According to r²SCAN+rVV10, the (112) surface of Be2GeSiN4 in I-4 (remark: may be polar) has a surface energy σ of 3.36 J/m2.
At the r²SCAN+rVV10 level, a (001)-oriented surface of tetragonal Cu₂MgSiS₄ in I4̄2m, #121 (remark: may be polar) shows a surface energy σ of 1.56 J/m2.
At the r2SCAN level, the (10-10) surface of Sc4AlN3 in P63/mmc shows a surface energy σ of 1.44 J/m2.
According to r2SCAN, a (101)-oriented surface of orthorhombic SrTeO₄ in Pbcn, #60 has a surface energy σ of 0.69 J/m2.
According to r2SCAN, the (100) surface of Mg3Nb2O8 in I41/a has a surface energy σ of 1.14 J/m2.
At the r2SCAN level, a (101)-oriented surface of tetragonal CsAgO in I4/mmm, #139 shows a surface energy σ of 0.29 J/m2.
At the r2SCAN level, the (20-1) surface of Sr5Ta2O10 in P21 shows a surface energy σ of 0.96 J/m2.
At the r2SCAN level, the (001) surface of Hf3GaO in Cmcm shows a surface energy σ of 2.08 J/m2.
According to r2SCAN, a (100)-oriented surface of monoclinic SmMoO₄Cl in C2/m, #12 has a surface energy σ of 0.52 J/m2.
At the r2SCAN level, a (112̄0)-oriented surface of hexagonal La₃ZnRhS₇ in P6₃, #173 shows a surface energy σ of 0.76 J/m2.
At the r2SCAN level, a (001)-oriented surface of orthorhombic V₂P in Pnma, #62 shows a surface energy σ of 2.32 J/m2.
According to r²SCAN+rVV10, the (0001) surface of CdSn2As2 in R-3m has a surface energy σ of 0.51 J/m2.
At the r2SCAN level, a (221)-oriented surface of orthorhombic Ba₃ZrF₁₀ in Cmcm, #63 shows a surface energy σ of 0.43 J/m2.
At the r²SCAN+U level, a (210)-oriented surface of orthorhombic BeFe₂O₄ in Pnma, #62 shows a surface energy σ of 1.49 J/m2.
At the r²SCAN+rVV10 level, a (105)-oriented surface of tetragonal CsSn₂Bi₂ in I4/mmm, #139 (remark: perhaps lowered by a distortion) shows a surface energy σ of 0.30 J/m2.
At the r²SCAN+rVV10 level, a (101)-oriented surface of tetragonal Na₈Cd in I4/mmm, #139 shows a surface energy σ of 0.30 J/m2.
At the r²SCAN+rVV10 level, the (101) surface of Ag2CrO4 in Pnma (no spin) shows a surface energy σ of 0.70 J/m2.
According to r²SCAN+rVV10, the (201) surface of BaBiO(BO3) in Pnma has a surface energy σ of 0.59 J/m2.
At the r2SCAN level, a (100)-oriented surface of tetragonal RhNbO₄ in I4₁md, #109 shows a surface energy σ of 1.06 J/m2.
According to PBEsol, the (111) surface of Ca3Au2Bi2 in Cmmm has a surface energy σ of 0.64 J/m2.
According to r²SCAN+rVV10, a (102)-oriented surface of tetragonal MgCd₂ZnS₄ in I4̄, #82 has a surface energy σ of 0.66 J/m2.
According to r²SCAN+rVV10, a (121)-oriented surface of tetragonal ordered Mg₀.₈Cd₀.₂Se in I4̄, #82 (remark: may be polar) has a surface energy σ of 0.79 J/m2.
At the r²SCAN+rVV10 level, the (110) surface of CCl2F2 in Fdd2 shows a surface energy σ of 0.09 J/m2.
According to r2SCAN, the (21-31) surface of HfZr2 in P6/mmm has a surface energy σ of 2.09 J/m2.